Simulation summary

When Ba4SrCdN2Bi2 (space group Cmmm, no. 65) is calculated with HSE12, the calculated band gap is 0.5 eV. We ran HSE12+SOC on C4H12Br6O4Ta2 (space group P-1, no. 2) and found that its calculated band gap is 3.9 eV. When Re2AlGaSi2 (space group Pmma, no. 51) is calculated with HSE, the calculated band gap is 1.0 eV. Measurements on Y2C3 (I-43d) find a band gap of 0 eV (Pu2C3 type, a metal, no gap). We ran LAK on Pu2C3-type yttrium sesquicarbide and found that its calculated band gap is 0.0 eV. We ran GGA-PBEsol on Sn2ZnSSe2 (space group Cmc21) and found that its calculated band gap is 0.7 eV. In experiments on SrHfO3 (cubic perovskite, Pm-3m), the band gap is 6.1 eV. When strontium hafnate (space group P4mm, no. 99) is calculated with HSE06@PBE, the calculated band gap is 5.6 eV. When Zr3CuN (space group Cmcm, no. 63) is calculated with GGA-PBEsol, the calculated band gap is 0.0 eV. Experiment gives S (Fddd) at ambient pressure a band gap of 2.65 eV (direct). When S (space group P-1) (at 0.5 GPa) is calculated with HSE06+D3(BJ), the calculated band gap is 3.3 eV. We ran GGA-PBEsol on HfTaMn2 (space group P4/mmm, no. 123) and found that its calculated band gap is 0.0 eV. We ran HSE06+D3(BJ) on Na2La2BiCl5 (space group I4/mmm, no. 139) and found that its calculated band gap is 0.5 eV. We ran HISS+SOC on BaCaTaNbO6 (space group F-43m, no. 216) and found that its calculated band gap is 0.0 eV. When unstrained BaO (Fm-3m) is measured, the band gap is 4.2 eV (single crystal). We ran HSE on NiAs-type barium oxide (-2.4% equibiaxial strain in (11-20), other strain components zero) and found that its calculated band gap is 3.8 eV. We ran r2SCAN-L on Y2AgGe6 (space group Amm2, no. 38) (keeping the Y2CuGe6 lattice) and found that its calculated band gap is 0.0 eV. We ran HSE on MgHg4S4Te (space group I-4m2, no. 119) and found that its calculated band gap is 0.4 eV. We ran PBEsol+DMFT on MgTi2TaO6 (space group R3, no. 146) (-1.6% equibiaxial strain in (0001)) and found that its calculated band gap is 0.0 eV. We ran PBEsol+SOC on Ta2Co3NiSi4 (space group P-4m2, no. 115) (keeping the Hf2Co3NiSi4 lattice) and found that its calculated band gap is 0.0 eV.